Computed values

transition-state theory on rev-vdW-DF2//r2SCAN+rVV10 (no better than guessing on published processes) predicts that the initial uptake of methoxo(methyl)bis(methylcyclopentadienyl)hafnium after the inhibitor aniline (100 Pa; a full layer wherever it stays) on bare Cu(111) versus amorphous SiO2 with 4.1 OH per nm² (precursor at 10 Pa) (remark: this method missed its lab check on sticking probabilities; first steps on ideal surfaces, not a film's selectivity; one patch of a glass that a learned potential made; the limits are for a further step that takes 1 s or no time; the reference surface relaxed to a lower form; the slab has a lower form; this approach missed its lab check on selectivity; uptake on Cu(111) may be too low) has a lower bound on log10 of the ratio of uptake rates, Cu(111) to SiO2, at 150 °C of -11.7, a lower bound on log10 of the ratio of uptake rates, Cu(111) to SiO2, at 250 °C of -10.0, a lower bound on log10 of the ratio of uptake rates, Cu(111) to SiO2, at 350 °C of -8.3, an upper estimate of log10 of the uptake rate on Cu(111) relative to SiO2 at 150 °C of -3.4, an upper estimate of log10 of the uptake rate on Cu(111) relative to SiO2 at 250 °C of -3.3 and an upper estimate of log10 of the uptake rate on Cu(111) relative to SiO2 at 350 °C of -2.7.